Calculated properties

According to r2SCAN+rVV10//rev-vdW-DF2, HMe-amd adsorbed on Ni/Si-terminated NiSi(010) (axes b < a < c) (HMe-amd: N,N'-dimethylacetamidine) (remark: the same calculation in rev-vdW-DF2 missed its lab check) has an energy of adsorption (negative = exothermic) of -2.72 eV and a formation energy w.r.t. CH4(g) + NH3(g) + H2(g) of 2.43 eV. At the rev-vdW-DF2//r2SCAN+rVV10 level, SiH2(NHtBu)2 adsorbed on bare In0.5Ga0.5As(110) (coverage 0.51 per nm², intact) (remark: the same calculation in r2SCAN+rVV10 missed its lab check; the alloy is an ordered stand-in) shows an adsorption energy, defined as E(adsorbate/surface) − E(surface) − E(free adsorbate) of -1.00 eV. According to RPBE//rev-vdW-DF2, Al(CH3)2Cl adsorbed on Al-terminated Al3Ti(110) precovered with 17.9 Ti per nm² (1.4 nm² cell) (remark: the same calculation in rev-vdW-DF2 missed its lab check on clean surfaces; the program warned about an electronic state; an adsorbate has partly split; an adsorbed state may be short-lived; it may split as it lands) has an energy of adsorption (negative = exothermic) of -2.57 eV. At the r2SCAN+rVV10//rev-vdW-DF2 level, Ru(C6H6)(tmm) adsorbed on Ru(0001) precovered with 10.1 H per nm² (1.59 nm² cell, tmm: trimethylenemethane) (remark: the same calculation in rev-vdW-DF2 missed its lab check on clean surfaces; the search may have missed a lower arrangement of the layer) shows an energy of adsorption (negative = exothermic) of -1.87 eV and a change in adsorption energy relative to the clean surface (positive = weaker binding) of 0.22 eV. At the RPBE//rev-vdW-DF2 level, Al(dmap)I2 adsorbed on Al-terminated Ni2Al3(10-11) (dmap: 1-dimethylamino-2-propoxide) (remark: the same calculation in rev-vdW-DF2 missed its lab check; some starts fell apart, so it may be short-lived) shows an energy of adsorption (negative = exothermic) of -0.46 eV and a formation energy referenced to solid Al and gaseous CH4, H2O, NH3, HI and H2 of 1.91 eV. At the RPBE//rev-vdW-DF2 level, CH3/acac-covered RuAl(100) (Al-terminated, 2.5 acac/nm²) (1.61 nm² cell, acac: acetylacetonate) (remark: the same calculation in rev-vdW-DF2 missed its lab check on clean surfaces) shows an energy of adsorption (negative = exothermic) of -1.87 eV. According to RPBE//rev-vdW-DF2, cyclo[C(CH3)(SiH3)CHCHCHCH] adsorbed on Si-terminated ZrSi2(021) (axes c < a < b) (remark: the same calculation in rev-vdW-DF2 missed its lab check) has an energy of adsorption (negative = exothermic) of 0.30 eV and a formation energy w.r.t. CH4(g) + SiH4(g) + H2(g) of 7.81 eV. At the rev-vdW-DF2 level, Ta(NtBu)(NEt2)3 adsorbed on bare Pt(111) (coverage 0.60 per nm², intact) (remark: the same calculation in r2SCAN+rVV10 missed its lab check) shows an adsorption energy, defined as E(adsorbate/surface) − E(surface) − E(free adsorbate) of -2.81 eV. At the rev-vdW-DF2 level, SiHCl3 adsorbed on Si-terminated IrSi(011) (axes b < a < c) carrying 5.1 preadsorbed F per nm² (1.57 nm² cell) (remark: this method missed its lab check on clean surfaces) shows an energy of adsorption (negative = exothermic) of -0.47 eV and a change in adsorption energy relative to the clean surface (positive = weaker binding) of 0.00 eV. At the r2SCAN+rVV10 level, SiMe3(NMe2) adsorbed on AlN(10-10), with one NH2 on each top Al and one H on each top N (coverage 1.08 per nm², intact) (remark: not checked against measurements) shows an adsorption energy, defined as E(adsorbate/surface) − E(surface) − E(free adsorbate) of -0.60 eV. According to rev-vdW-DF2, H2O adsorbed on the Mo(321) surface at an ethylbenzene precoverage of 1.2 nm⁻² (1.67 nm² cell, PhEt: ethylbenzene) (remark: this method missed its lab check on clean surfaces) has an energy of adsorption (negative = exothermic) of -0.83 eV. According to RPBE-D3//r2SCAN+rVV10, SiHMe3 adsorbed on fluorinated bixbyite In2O3(111), with 3.4 bridging F per nm² (coverage 0.56 per nm², intact) (remark: not checked against measurements; at best metastable, as a reacted form is lower in r2SCAN+rVV10) has an adsorption energy, defined as E(adsorbate/surface) − E(surface) − E(free adsorbate) of -0.70 eV. According to r2SCAN+rVV10, C2H6 on bare La2O3(0001) in its hexagonal polymorph (coverage 0.83 per nm², intact) has an adsorption energy, defined as E(adsorbate/surface) − E(surface) − E(free adsorbate) of -0.29 eV. At the vdW-DF2 level, PH3(ads) on clean Cu(110) (coverage 0.93 per nm², intact) (remark: the same calculation in r2SCAN+rVV10 missed its lab check) shows an adsorption energy, defined as E(adsorbate/surface) − E(surface) − E(free adsorbate) of -0.61 eV. At the r2SCAN+rVV10 level, OH adsorbed on chlorinated α-Al2O3(0001), with 5.1 terminal Cl and 5.1 bridging OH per nm² (coverage 0.73 per nm², intact) (remark: not checked against measurements) shows an adsorption energy, defined as E(adsorbate/surface) − E(surface) − E(free adsorbate) of -1.36 eV. According to r2SCAN+rVV10//rev-vdW-DF2, H2 on Si-terminated tetragonal WSi2(112) with 9.6 preadsorbed H atoms per nm² (1.24 nm² cell) (remark: the same calculation in rev-vdW-DF2 missed its lab check on clean surfaces) has an energy of adsorption (negative = exothermic) of -0.07 eV and a change in adsorption energy relative to the clean surface (positive = weaker binding) of -0.02 eV. At the r2SCAN+rVV10//rev-vdW-DF2 level, HCl on the Si-terminated (110) surface of Mo3Si precovered with 11.8 N/nm² (1.35 nm² cell) (remark: the same calculation in rev-vdW-DF2 missed its lab check on clean surfaces; the surface itself rearranges; the layer rearranges into a lower form than its reference; an adsorbed state may be short-lived; may include a further rebuilding of the surface) shows an energy of adsorption (negative = exothermic) of -0.26 eV and a change in adsorption energy relative to the clean surface (positive = weaker binding) of 0.06 eV. According to optB88-vdW//rev-vdW-DF2, Al(CH3)3 adsorbed on Al-terminated θ-CuAl2(001) precovered with 1.1 iPr-amd per nm² (1.83 nm² cell, iPr-amd: N,N'-diisopropylacetamidinate) (remark: the same calculation in rev-vdW-DF2 missed its lab check on clean surfaces) has an energy of adsorption (negative = exothermic) of -1.09 eV. At the RPBE//rev-vdW-DF2 level, atomic I adsorbed on Si-terminated NbSi2(10-12) precovered with 9.8 Si per nm² (1.53 nm² cell) (remark: the same calculation in rev-vdW-DF2 missed its lab check on clean surfaces) shows an energy of adsorption (negative = exothermic) of -1.98 eV and a change in adsorption energy relative to the clean surface (positive = weaker binding) of 0.27 eV. At the optB88-vdW//rev-vdW-DF2 level, H2O2(ads) on Ir(111) with an initial EtCp coverage of 1.9 per nm² (1.61 nm² cell) (remark: the same calculation in rev-vdW-DF2 missed its lab check on clean surfaces) shows an energy of adsorption (negative = exothermic) of -0.76 eV. At the r2SCAN+rVV10 level, trimethylsilane adsorbed on the bare Pd(111) surface (coverage 0.95 per nm², intact) (remark: this method missed its lab check; at best metastable, as a reacted form is lower in r2SCAN+rVV10) shows an adsorption energy, defined as E(adsorbate/surface) − E(surface) − E(free adsorbate) of -0.72 eV. At the rev-vdW-DF2 level, atomic I adsorbed on Ni-terminated δ-Ni2Si(100) (axes b < a < c) precovered with 2.9 CH2CHCH2 per nm² (1.05 nm² cell) (remark: this method missed its lab check on clean surfaces; the layer rearranges into a higher form than its reference, and a lower one may exist) shows an energy of adsorption (negative = exothermic) of -2.60 eV and a change in adsorption energy relative to the clean surface (positive = weaker binding) of 0.52 eV. At the optB88-vdW//rev-vdW-DF2 level, CH3 adsorbed on Al/Ir-terminated IrAl(110) precovered with 9.8 F per nm² (1.02 nm² cell) (remark: the same calculation in rev-vdW-DF2 missed its lab check on clean surfaces; the surface itself rearranges; the layer rearranges into a higher form than its reference, and a lower one may exist; an adsorbed state may be short-lived; the layer has a lower arrangement that the search missed; the search may have missed a lower arrangement of the layer; may include a further rebuilding of the surface) shows an energy of adsorption (negative = exothermic) of -2.08 eV and a change in adsorption energy relative to the clean surface (positive = weaker binding) of -0.09 eV. According to r2SCAN+rVV10, AlMe2(OiPr) adsorbed on Si(100)-(2×1), with one NH2 and one H on each dimer, and every NH2 on the same side of the row (coverage 0.85 per nm², intact) (remark: not checked against measurements; counts from the monomer, though the vapour can be largely dimers) has an adsorption energy, defined as E(adsorbate/surface) − E(surface) − E(free adsorbate) of -1.58 eV. According to RPBE, O2 adsorbed on bare TiC(100) (coverage 0.82 per nm², intact) (remark: the same calculation in r2SCAN+rVV10 missed its lab check; at best metastable, as a reacted form is lower in r2SCAN+rVV10) has an adsorption energy, defined as E(adsorbate/surface) − E(surface) − E(free adsorbate) of -0.21 eV. According to rev-vdW-DF2, Al(C2H5)2F adsorbed on the Al-terminated NiAl(100) surface (remark: this method missed its lab check; some starts fell apart, so it may be short-lived) has an energy of adsorption (negative = exothermic) of -2.12 eV and a formation energy ΔEf with respect to solid aluminum and gaseous CH4, HF and H2 of -0.61 eV. According to RPBE//rev-vdW-DF2, CH3 adsorbed on Rh(111) precovered with hexafluoroacetylacetonate at 1.3 per nm² (1.57 nm² cell, hfac: hexafluoroacetylacetonate) (remark: the same calculation in rev-vdW-DF2 missed its lab check on clean surfaces) has an energy of adsorption (negative = exothermic) of -1.51 eV. At the RPBE//rev-vdW-DF2 level, adsorbed CH2CHCCH on Si/Ti-terminated Ti5Si3(0001) (remark: the same calculation in rev-vdW-DF2 missed its lab check; the program warned about an electronic state) shows an energy of adsorption (negative = exothermic) of -3.41 eV and an energy of formation from CH4(g) and H2(g) of 3.71 eV. At the RPBE-D3//r2SCAN+rVV10 level, EtSH adsorbed on bare monoclinic ZrO2(001) (coverage 0.93 per nm², intact) (remark: not checked against measurements; the surface is metastable, as it has a lower form; at best metastable, as a reacted form is lower in r2SCAN+rVV10) shows an adsorption energy, defined as E(adsorbate/surface) − E(surface) − E(free adsorbate) of -0.93 eV. According to r2SCAN+rVV10, SiMe3(NMe2) adsorbed on bare Ge(111), with adatoms and rest atoms (2×2) (coverage 0.60 per nm², intact) (remark: this method missed its lab check) has an adsorption energy, defined as E(adsorbate/surface) − E(surface) − E(free adsorbate) of -0.98 eV. According to r2SCAN+rVV10, Si(OEt)4 adsorbed on fluorinated rutile SnO2(110), with 4.7 terminal F and 4.7 bridging F per nm² (coverage 0.78 per nm², intact) (remark: not checked against measurements; the gap nearly closes, so it's sensitive to the cell and method; depends on the slab's thickness) has an adsorption energy, defined as E(adsorbate/surface) − E(surface) − E(free adsorbate) of -0.90 eV. At the HSE06-D3//r2SCAN+rVV10 level, CF4 adsorbed on bare wurtzite ZnO(10-10) (coverage 0.75 per nm², intact) (remark: not checked against measurements) shows an adsorption energy, defined as E(adsorbate/surface) − E(surface) − E(free adsorbate) of -0.22 eV.